First-principles data

4H-carborundum, H at an interstitial site (H<sub>i</sub>), 4H phase, in the +1 charge state / HSE06 (partly with r2SCAN force constants) + T-matrix (remark: not checked against measurements; the defect's scattering is probably a little low; a charged defect's resonance can depend on the cell's size; rough, as an atom is too loosely held to be harmonic) / frequency of the lowest phonon-scattering resonance, sharp or broad, determined from scattering phase shifts 4.1 THz
IGZO in R3m, Y substitutional on In (YIn), modeled as ordered, uncharged defect / HSE06 (partly with r2SCAN force constants) + T-matrix (remark: not checked against measurements; the real, disordered material conducts heat much less well) / frequency of the lowest phonon-scattering resonance, sharp or broad, determined from scattering phase shifts 2.5 THz
aluminium nitride, Ru substitutional on Al (RuAl), charge state +1 / HSE06 (partly with r2SCAN force constants) + T-matrix (remark: not checked against measurements; the defect's scattering is probably a little low; a charged defect's resonance can depend on the cell's size; from a small supercell, whose images affect the defect strongly) / frequency of the lowest phonon-scattering resonance, sharp or broad, determined from scattering phase shifts 2.8 THz
B3 aluminum monophosphide, Mg at an interstitial site (Mg<sub>i</sub>), charge state +2 / PBEsol (partly with r2SCAN force constants) + T-matrix (remark: not checked against measurements; the defect's scattering is probably a little low; a charged defect's resonance can depend on the cell's size) / frequency of the lowest phonon-scattering resonance, sharp or broad, determined from scattering phase shifts 5.9 THz
diamond cubic Si in Fd-3m, N on Si's site, charge -1, N relaxed off the site / HSE06 (partly with r2SCAN force constants) + T-matrix (remark: not checked against measurements; from a small supercell, whose images affect the defect strongly) / frequency of the lowest phonon-scattering resonance, sharp or broad, determined from scattering phase shifts 3.0 THz
C in Fd-3m, interstitial Al, charge -1 / PBEsol (partly with r2SCAN force constants) + T-matrix (remark: not checked against measurements; from a small supercell, whose images affect the defect strongly) / frequency of the lowest phonon-scattering resonance, sharp or broad, determined from scattering phase shifts 9.8 THz